Calculated properties

## MoReS2Se2 (Cm), sheet, 1-layer-thick film
optB88-vdW results
remark: doubtful: it includes the strain energy of another functional's geometry
energy of formation: -0.47 eV per atom

## EuS (europium(II) sulfide) (Fm-3m)
PW91 results
net moment: 3.46 μB per atom
lab value: saturation moment per atom = 3.44 μB (NaCl type, 0 K)

## Si4GeC3 (P-43m)
PBE results
density: 3.569 g/cm³
mean distance to the nearest neighbour: 2.004 Å
lattice constant a: 4.685 Å
mean distance from C to its 4 nearest neighbours: 1.974 Å
mean distance from Ge to its 4 nearest neighbours: 2.216 Å

## TiMo, (001) film, t_film ≈ 10 Å, surface ∥ parent {211}_cubic, outermost Ti → Al
PBE results
density of states within about 0.2 eV of the Fermi level: 0.830 states/eV per atom